Simulation summary

r2SCAN gives a Hf-on-Ta substitution (Hf(Ta)) in Mo2TaTi (space group No. 123) (1 in 8) a density of states within about 0.4 eV of the Fermi energy of 1.218 states/eV per atom.
r2SCAN predicts that TiSr6O8 (space group No. 225) has a directionally averaged hole effective mass (harmonic mean) of 1.336 mₑ.
vdW-DF-cx predicts that a neutral Pt vacancy in Mg4Rh2PtAu (space group R-3m) (32-atom cell, from the pure elements) (remark: doubtful: it includes the strain energy of another functional's geometry) has a ΔEf of 2.17 eV.
SOGGA gives a Fe-on-Cr substitution (Fe(Cr)) (site 2 of 2) in SnCr2MnO6 (space group No. 146) (1 in 8) (remark: doubtful: the moment doesn't fit the electron count, so bands are partly filled on this k-mesh) a total magnetization of the cell of 2.657 Bohr magnetons and a maximum spin magnetic moment on a single atom of 4.334 Bohr magnetons.